HSE06 predicts that a neutral Se vacancy (site 3 of 4) in SnGeSi2Se8 in C2 (48-atom cell) has a mean radial displacement of the defect's first coordination shell (positive outward) of -0.350 Å and a maximum displacement of a host atom from its unrelaxed position of 0.649 Å.
PBEsol gives a neutral Se vacancy (site 1 of 2) in Cr4SnSe8 in R-3m (26-atom cell) a mean radial displacement of the defect's first coordination shell (positive outward) of 0.242 Å and a maximum displacement of a host atom from its unrelaxed position of 0.243 Å.
r2SCAN gives a neutral germanium vacancy (V_Ge) (site 2 of 3) in ordered Sn0.25Ge0.75Se0.25Te0.75 in Pm (32-atom cell) a mean radial displacement of the defect's first coordination shell (positive outward) of 0.052 Å and a maximum displacement of a host atom from its unrelaxed position of 0.466 Å.
HSE06 predicts that a neutral Al vacancy in GaAlBN3 in Cc (36-atom cell) has a mean radial displacement of the defect's first coordination shell (positive outward) of 0.170 Å and a maximum displacement of a host atom from its unrelaxed position of 0.209 Å.
r2SCAN predicts that a neutral carbon vacancy (V_C) in Mg2Sc6CO in Fm-3m (40-atom cell) has a mean radial displacement of the defect's first coordination shell (positive outward) of 0.067 Å and a maximum displacement of a host atom from its unrelaxed position of 0.067 Å.
r2SCAN gives a neutral Ir vacancy (site 1 of 2) in VCrIr6 in P-6m2 (24-atom cell) a mean radial displacement of the defect's first coordination shell (positive outward) of -0.030 Å and a maximum displacement of a host atom from its unrelaxed position of 0.051 Å.
r2SCAN gives a neutral C vacancy (site 2 of 2) in Zr8C3N4 in C2/m (30-atom cell) a mean radial displacement of the defect's first coordination shell (positive outward) of 0.064 Å and a maximum displacement of a host atom from its unrelaxed position of 0.070 Å.
r2SCAN predicts that neutral antisite scandium on the rhodium sublattice (Sc_Rh) in MgScRhPt in F-43m (32-atom cell) has a mean radial displacement of the defect's first coordination shell (positive outward) of 0.127 Å and a maximum displacement of a host atom from its unrelaxed position of 0.133 Å.
r2SCAN predicts that a neutral copper vacancy (V_Cu) in Co2CuAl2 in R-3m (35-atom cell) has a mean radial displacement of the defect's first coordination shell (positive outward) of -0.015 Å and a maximum displacement of a host atom from its unrelaxed position of 0.039 Å.
r2SCAN predicts that a neutral rhodium vacancy (V_Rh) in Hf2RhAu3 in P4mm (24-atom cell) has a mean radial displacement of the defect's first coordination shell (positive outward) of -0.040 Å and a maximum displacement of a host atom from its unrelaxed position of 0.158 Å.
r2SCAN gives a neutral Pd vacancy in IrPd2Te6 in P-31m (27-atom cell) a mean radial displacement of the defect's first coordination shell (positive outward) of 0.226 Å and a maximum displacement of a host atom from its unrelaxed position of 0.229 Å.
r2SCAN predicts that neutral antisite calcium on the tantalum sublattice (Ca_Ta) in CaTaNO2 in I4/mcm (40-atom cell) has a mean radial displacement of the defect's first coordination shell (positive outward) of 0.160 Å and a maximum displacement of a host atom from its unrelaxed position of 0.182 Å.